Computed values

We ran WC on ScMnPt2 in P4/mmm (-2.4% biaxial strain in the (001) plane) and found that its element-resolved orbital moment for the most magnetic element is 0.053 μ_B and its average of the two in-plane principal stresses (tension taken as positive) is -6.226 GPa. When Ag$_{3}$AsS$_{4}$ in Pmn2$_{1}$, #31 (at 1 GPa) is calculated with HSE, the computed band gap is 1.75 eV. When Sr2Au3Ag4 in Fmmm (-1.5% uniaxial strain along [001]) is calculated with optB88-vdW, the computed band gap is 0.00 eV. When LaRuOsSi$_{2}$ in I-4m2, #119 is calculated with GGA-PBEsol (remark: without LO-TO splitting), the maximum zone-center phonon frequency (no LO-TO splitting) is 402 cm-1. We ran EAM (force field) on Co$_{3}$PtCu$_{3}$ in R3m, #160 and found that its cell volume per atom is 11.9 Å^3/atom. We ran GW (G0W0 from r2SCAN) on Mn$_{3}$WO$_{6}$ in R-3, #148 (-1% uniaxial strain along [11-20]) (remark: not the ground state) and found that its computed band gap is 2.09 eV. When NbW2MoS8 in P3m1 (+2.4% uniaxial strain along [1-100]) is calculated with rev-vdW-DF2, the density of electronic states g(E) within roughly 0.4 eV on either side of the Fermi level is 0.201 states/eV per atom. When LiSb$_{3}$O$_{8}$ in P2$_{1}$/c, #14 is calculated with r²SCAN (remark: doubtful), the directionally averaged hole effective mass (harmonic mean) is 2.381 m_e.